Computed values

Calculations on the (10-11) Zr2RuAl3 surface (space group P63/mmc) (top layer half a plane of Ru, then 2 Al) with r²SCAN yield a directionally averaged tensile surface stress of 2.4 N/m.
With r²SCAN, we obtain for the (101) LaAu2GaSn surface (space group P4/nmm) (top layer half a plane of La, then AuGa) a directionally averaged tensile surface stress of 0.6 N/m.
With r²SCAN, we obtain for the (001) YSbF8 surface (space group P21/m) (top layer half a plane of F, then half a plane of F and Sb) a directionally averaged tensile surface stress of 0.4 N/m.
With r²SCAN, we obtain for the (10-10) surface of ScAuGe (space group P63mc) (ending in half a plane of Sc over AuGe) a directionally averaged tensile surface stress of -0.8 N/m.